First-principles data

When cubic MoSc (No. 221) is calculated with r2SCAN, the magnetization M is 0.00 μ_B/atom.
When tetragonal Hg4Te2SeS (No. 121) is calculated with r2SCANh, the magnetization M is 0.00 μ_B/atom.